Computed values

Compound & Space group & System & Method & Remark & Surface energy [J/m²] \\
\hline
(001)-oriented tetragonal V$_{4}$Al$_{5}$ surface & I4/mmm & 5.3 Å thick film & PBEsol & - & 1.93 \\
PdAsO4 & I41md & (110) surface, 4.6 Å film & HSEsol & doubtful: it includes the strain energy of another functional's geometry & 0.54 \\
MgCd4SeTe4 & Cm & (010) surface, 4.5 Å film & r2SCAN & - & 0.26 \\
Rb2Cu2ZrS4 & C2/m & (010) surface, 5.7 Å film & r2SCAN & - & 0.57 \\
(11-20)-oriented trigonal BaScIrO$_{6}$ surface & P312 & 10.6 Å thick film & SevenNet-l3i5 (machine-learned potential) & - & 0.64 \\
(001)-oriented alpha-gallium dibromide surface & Pnna & 15.0 Å thick film & SOGGA & doubtful: it includes the strain energy of another functional's geometry & 0.03 \\
(10-10)-oriented trigonal Ba$_{2}$PdSn$_{6}$ surface & P-3m1 & 5.9 Å thick film & PET-OMAD-S (machine-learned potential) & - & 0.40 \\
(100)-oriented tetragonal CoSn$_{4}$ surface & P4/nbm & 9.3 Å thick film & LDA & doubtful: it includes the strain energy of another functional's geometry & 1.05 \\
Cd2Zn3S5 & C2 & (100) surface, 13.2 Å film & r2SCAN & - & 0.92 \\
BaCuSi & P4/nmm & (100) surface, 8.3 Å film & r2SCAN+SOC & doubtful: it includes the strain energy of another functional's geometry & 0.73 \\
(001)-oriented tetragonal VNi surface & P4/nmm & 10.8 Å thick film & PBEsol & - & 3.47 \\
(10-10)-oriented hexagonal Sr$_{3}$AuIn$_{3}$Ge$_{2}$ surface & P-62m & 19.6 Å thick film & vdW-DF3-opt2 & doubtful: it includes the strain energy of another functional's geometry & 0.84 \\
(100)-oriented orthorhombic AlB$_{2}$PAs$_{2}$ surface & Imm2 & 7.0 Å thick film & r2SCAN & - & 1.08 \\
Co5PdNi6 & Cmmm & (010) surface, 15.7 Å film & HSE06 & doubtful: it includes the strain energy of another functional's geometry & 1.77 \\
Zr2TiN & Immm & (100) surface, 6.6 Å film & r2SCAN+SOC & doubtful: it includes the strain energy of another functional's geometry & 2.38 \\
(110)-oriented tetragonal Ti$_{3}$Zn$_{2}$Ga surface & P4/mmm & 5.9 Å thick film & SevenNet-l3i5 (machine-learned potential) & - & 1.36 \\